DFT results

According to r²SCAN+rVV10, the Cd_Zn + Zn_Cd antisite pair in Cd3ZnTe4 (cadmium zinc telluride) in P-43m (charge: 0) has an energy required to interchange two atoms on nearby lattice sites of -0.02 eV.
At the r2SCAN level, the (001) face of Y3Cu4Ge4 (yttrium copper germanide) in Immm (top layer YGe2, then Y and, on the other side, top layer Y, then 2 Cu) shows a surface energy γ̄ (mean of top and bottom surfaces) of 1.57 J m-2 and a mean tensile surface stress τ (in-plane average) of 1.4 N/m.
At the HSE06 level, the (100) face of Ba3In2O5F2 in I4/mmm (top layer Ba3In2O5F2, then Ba3In2O5F2, from the bulk band edges) shows an EA of 1.16 eV.
According to r²SCAN+rVV10 with HSE06 band edges, Te on the Zn site (Te_Zn) in Zn3Te2Se in Cc (site at 0.03 0.42 0.02, multiplicity 4, Wyckoff letter a) has a trap level Et − Ev (−1/−2) of 1.66 eV and a trap depth Ec − Et (−1/−2) of 0.57 eV.